Calculated properties

HSE06 predicts that Nb2WReS8 (Pmm2) (Pmm2 order with 57% unlike pairs) has a N(E) within ~0.4 eV of EF of 0.204 states/eV per atom.